{"formula": "the gas-phase ion-pair formation e⁻ + Pd(OAc)2 → Pd(OAc)⁺ + OAc⁻ + e⁻", "xc": "r²SCAN-D4//ωB97X-D3(BJ)", "remark": "not checked against measurements", "thermodynamic energy threshold E_thr at 0 K [eV]": 9.01}
{"formula": "gas-phase dissociative electron attachment e⁻ + i-C3F7CN → CF3CF(CF2)CN + F⁻", "case": "parent molecule: heptafluoroisobutyronitrile", "xc": "r²SCAN-D4//ωB97X-D3(BJ)", "remark": "not checked against measurements", "thermodynamic energy threshold E_thr at 0 K [eV]": 1.85}
{"formula": "gas-phase dissociative electron attachment e⁻ + Co(MeCp)H → Co(MeCp) + H⁻", "xc": "B2GP-PLYP-D3(BJ)//ωB97X-D3(BJ)", "remark": "not checked against measurements", "thermodynamic energy threshold E_thr at 0 K [eV]": 2.16}
{"formula": "gas-phase ion-pair formation e⁻ + HfCl(OMe)2 → Hf(OMe)2⁺ + Cl⁻ + e⁻", "xc": "ωB97M-V//ωB97X-D3(BJ)", "remark": "not checked against measurements", "thermodynamic energy threshold E_thr at 0 K [eV]": 7.75}
{"formula": "gas-phase dissociative electron attachment e⁻ + Zr(OMe)3(SMe) → Zr(OMe)2(SMe)⁻ + OCH3", "xc": "PBE0-D3(BJ)//ωB97X-D3(BJ)", "remark": "not checked against measurements", "thermodynamic energy threshold E_thr at 0 K [eV]": 4.40}
{"formula": "the gas-phase dissociative electron attachment e⁻ + NsBu2 → CH3CH2CH(CH3)NC(CH3)CH2CH3 + H⁻", "case": "parent molecule: di-sec-butylaminyl radical", "xc": "ωB97M-V//ωB97X-D3(BJ)", "remark": "not checked against measurements", "thermodynamic energy threshold E_thr at 0 K [eV]": 0.45}
{"formula": "the gas-phase dissociative ionization e⁻ + ZrEtCl2 → ZrCl2 + C2H5⁺ + 2 e⁻", "xc": "CCSD(T)//ωB97X-D3(BJ)", "remark": "not checked against measurements", "thermodynamic energy threshold E_thr at 0 K [eV]": 11.12}
{"formula": "gas-phase AsH3⁺ formation via e⁻ + InCl3(AsH3) → InCl3 + AsH3⁺ + 2e⁻", "xc": "ωB97M-V//ωB97X-D3(BJ)", "remark": "not checked against measurements", "thermodynamic energy threshold E_thr at 0 K [eV]": 10.28}
{"formula": "the gas-phase dissociative electron attachment e⁻ + WCp(CO) → WCp⁻ + CO", "xc": "ωB97M-V//ωB97X-D3(BJ)", "remark": "not checked against measurements; a ground state's spin is unsure", "thermodynamic energy threshold E_thr at 0 K [eV]": 1.52}
{"formula": "gas-phase dissociative ionization e⁻ + ZrCl4(SMe2) → ZrCl4⁺ + Me2S + 2 e⁻", "xc": "ωB97M-V//ωB97X-D3(BJ)", "remark": "not checked against measurements", "thermodynamic energy threshold E_thr at 0 K [eV]": 12.06}
{"formula": "gas-phase dissociative ionization e⁻ + Mo(MeCp)(CO)(NO) → Mo(MeCp)(CO) + NO⁺ + 2 e⁻", "xc": "PBE0-D3(BJ)//ωB97X-D3(BJ)", "remark": "not checked against measurements; a ground state's spin is unsure", "thermodynamic energy threshold E_thr at 0 K [eV]": 12.92}
{"formula": "the gas-phase dissociative ionization e⁻ + Ga(SiH3)2 → Ga(SiH3)⁺ + SiH3 + 2 e⁻", "xc": "r²SCAN-D4//ωB97X-D3(BJ)", "remark": "not checked against measurements", "thermodynamic energy threshold E_thr at 0 K [eV]": 8.90}
{"formula": "gas-phase dissociative electron attachment e⁻ + ZnMe(iPr) → Zn(iPr)⁻ + CH3", "xc": "PBE0-D3(BJ)//ωB97X-D3(BJ)", "remark": "not checked against measurements", "thermodynamic energy threshold E_thr at 0 K [eV]": 2.16}
{"formula": "the gas-phase dissociative electron attachment e⁻ + Si(CF3)Cl → SiCl⁻ + CF3", "xc": "B2GP-PLYP-D3(BJ)//ωB97X-D3(BJ)", "remark": "not checked against measurements", "thermodynamic energy threshold E_thr at 0 K [eV]": 1.67}
{"formula": "gas-phase ion-pair formation e⁻ + RhCp(C2H4) → Rh(C2H4)⁺ + Cp⁻ + e⁻", "xc": "ωB97M-V//ωB97X-D3(BJ)", "remark": "not checked against measurements", "thermodynamic energy threshold E_thr at 0 K [eV]": 8.37}
{"formula": "gas-phase ion-pair formation e⁻ + NiF(dmamp) → Ni(dmamp)⁺ + F⁻ + e⁻", "case": "dmamp: 1-dimethylamino-2-methyl-2-propoxo", "xc": "ωB97M-V//ωB97X-D3(BJ)", "remark": "not checked against measurements", "thermodynamic energy threshold E_thr at 0 K [eV]": 8.32}
{"formula": "gas-phase electron-impact dissociative ionization e + WO(OH)2 → W(OH)2⁺ + O + 2e", "xc": "r²SCAN-D4//ωB97X-D3(BJ)", "remark": "not checked against measurements", "thermodynamic energy threshold E_thr at 0 K [eV]": 14.61}
{"formula": "CF3CF2CHOH + H⁻ channel of DEA to gaseous C2F5CH2OH", "case": "parent molecule: 2,2,3,3,3-pentafluoro-1-propanol", "xc": "B2GP-PLYP-D3(BJ)//ωB97X-D3(BJ)", "remark": "not checked against measurements", "thermodynamic energy threshold E_thr at 0 K [eV]": 3.43}
{"formula": "the gas-phase ion-pair formation e⁻ + Sr(O2CH) → Sr⁺ + O2CH⁻ + e⁻", "xc": "r²SCAN-D4//ωB97X-D3(BJ)", "remark": "not checked against measurements", "thermodynamic energy threshold E_thr at 0 K [eV]": 7.02}
{"formula": "dissociative ionization of gaseous WBr by electron impact to form W⁺ + Br + 2 e⁻", "xc": "ωB97M-V//ωB97X-D3(BJ)", "remark": "not checked against measurements; includes a large, rough spin-orbit shift", "thermodynamic energy threshold E_thr at 0 K [eV]": 11.16}
{"formula": "gas-phase dissociative electron attachment e⁻ + GeMe(NH2) → Ge(NH2) + CH3⁻", "xc": "B2GP-PLYP-D3(BJ)//ωB97X-D3(BJ)", "remark": "not checked against measurements", "thermodynamic energy threshold E_thr at 0 K [eV]": 2.75}
{"formula": "gas-phase dissociative ionization e⁻ + SnH2(PMe3) → SnH(PMe3)⁺ + H + 2 e⁻", "xc": "CCSD(T)//ωB97X-D3(BJ)", "remark": "not checked against measurements", "thermodynamic energy threshold E_thr at 0 K [eV]": 8.60}
{"formula": "gas-phase electron-impact dissociative ionization RhS + e⁻ → S⁺ + Rh + 2e⁻", "xc": "r²SCAN-D4//ωB97X-D3(BJ)", "remark": "not checked against measurements; a ground state's spin is unsure; an atom's spin-orbit lowering may be too small", "thermodynamic energy threshold E_thr at 0 K [eV]": 14.18}
{"formula": "gas-phase dissociative electron attachment e⁻ + Mg(NHMe)2 → Mg(NHMe) + NHMe⁻", "xc": "r²SCAN-D4//ωB97X-D3(BJ)", "remark": "not checked against measurements", "thermodynamic energy threshold E_thr at 0 K [eV]": 2.62}